DFT results

At the ωB97M-V/SMD//B3LYP-D4 with no outer waters level, Mn(H2PO4)(H2O)5⁺ (aq) (octahedral, sextet, ligand bound by 1 phosphoryl O, protonated at phosphoryl O ×2; ligand, in any protonation state: phosphate) shows a Wiberg bond order from Mn to the ligand's phosphoryl O of 0.20, a minimum Mn–water Wiberg bond order of 0.14 and a largest Wiberg index between manganese and any aqua ligand of 0.15.